First-principles data

When Rb3NaCe3Se8 (#166) is calculated with r2SCAN+rVV10, the cell volume per atom is 33 A^3/atom.
We ran r2SCAN on Ir2TaSi (Cmcm) and found that its cell volume per atom is 15 A^3/atom.
We ran r2SCAN on Ti6NbIr5 (#71) and found that its cell volume per atom is 15 A^3/atom.
When Y2RuRh3Si4 (#115) is calculated with r2SCAN, the cell volume per atom is 16 A^3/atom.
When CaNiAs2 (P4/nmm) is calculated with r2SCAN, the cell volume per atom is 19 A^3/atom.
We ran r2SCAN on (NH4)2NaRh(NO2)6 (#202) and found that its cell volume per atom is 10 A^3/atom.
When Hf2SiP3 (#115) is calculated with r2SCAN, the cell volume per atom is 16 A^3/atom.
We ran r2SCAN on CaMg3In4 (#123) and found that its cell volume per atom is 24 A^3/atom.